A gain peak (mostly the O-H stretch of weakly hydrogen-bonded OH bonded to Si; the lower in wavenumber of 2 such) in the infrared difference spectrum (after less before, reacting groups only, field normal to the surface, 20 cm-1 line width) of the step O-SiMe3* + BCl3 → O-BCl2* + SiMe3Cl (earlier: SiMe3(NMe2) binds at O-H and loses NMe2 as HNMe2) on α-cristobalite SiO2(101) surface with 4.9 single silanol groups per nm² (computational cell 1.6 nm² in area) was studied in r2SCAN+rVV10 (remark: not checked against measurements; the product may have lower forms), where its infrared intensity gained (per cell, as that of one line of the same height) equals 73 km/mol.